{"formula": "the reaction cyclo[C(CH(CH3)2)CHCHC(CH3)(O)CHCH]* → cymene* + O* on Ru(10-11)", "case": "cymene: p-cymene", "xc": "optB88-vdW//rev-vdW-DF2", "remark": "not checked against measurements", "reaction energy (each species adsorbed separately) [eV]": -1.16}